β-silicon nitride, B at the Si position, zero net charge, N↑ − N↓ = 1 by HSE06 hybrid DFT -> on-site IFC of B (softest axis) 11.8 eV/Å², middle eigenvalue of the on-site force-constant matrix of B 25.2 eV/Å², largest eigenvalue of the on-site force-constant matrix of B 25.9 eV/Å²